Calculated properties

With PBEsol on HSE06 geometries, we obtain for a pair made of Si at the Hf position and a native O interstitial in HfO₂ (Pca2₁) (charge -1, spin 1/2, about C1 symmetry, nucleus: O with 1 O at 1.98 Å and 3 Hf at 2.03 to 2.19 Å, 1.98 Å from the atom with the most spin) (remark: this charge is never the stable one; the electron may be partly the host's own) an a_iso(¹⁷O) of -41.4 MHz, an axial component of the ¹⁷O hyperfine tensor, (A∥ − A_iso)/2 of -67.6 MHz, a ¹⁷O C_Q of -5.66 MHz and a local spin population from Voronoi analysis of 0.421 electrons.
With hybrid DFT (HSE06), we obtain for a pair made of N at the O position and Zn at the Al position in alpha-Al₂O₃ (charge 0, spin 1, about C1 symmetry, nucleus: O with 4 Al at 1.85 to 2.01 Å, 2.63 Å from the atom with the most spin) an a_iso(¹⁷O) of -4.71 MHz, an axial component of the ¹⁷O hyperfine tensor, (A∥ − A_iso)/2 of -4.07 MHz, a ¹⁷O C_Q of 2.02 MHz, a η of 0.41, a local spin population from Voronoi analysis of 0.042 electrons and an integrated s spin density inside the atomic PAW sphere of 0.001 electrons.
Calculations on a pair made of Ge at the Zr position and Ti at the Zr position in monoclinic ZrO₂ (P2₁/c) (charge +1, spin 1/2, about C1 symmetry, nucleus: O with 1 Ti at 2.02 Å, 2 Zr at 2.23 to 2.35 Å and 1 O at 2.30 Å, with the most spin) with DD-PBE0 on HSE06 geometries (remark: a lower, rearranged state exists) yield an a_iso(¹⁷O) of -56.3 MHz, an axial component of the ¹⁷O hyperfine tensor, (A∥ − A_iso)/2 of -108 MHz, a ¹⁷O C_Q of -10.5 MHz and a local spin population from Voronoi analysis of 0.696 electrons.
With DD-PBE0 on HSE06 geometries, we obtain for a pair made of Ta at the Hf position and an interstitial H atom in ordered Hf₀.₅Zr₀.₅O₂ (Pc) (polar orthorhombic phase, Hf and Zr in alternate (001) planes, charge -1, spin 1/2, about C1 symmetry, nucleus: O with 1 Ta at 2.12 Å, 2 Zr at 2.19 to 2.23 Å and 1 Hf at 2.26 Å, 2.12 Å from the atom with the most spin) an a_iso(¹⁷O) of 0.61 MHz, an axial component of the ¹⁷O hyperfine tensor, (A∥ − A_iso)/2 of -4.46 MHz, a ¹⁷O C_Q of 1.74 MHz and a local spin population from Voronoi analysis of 0.038 electrons.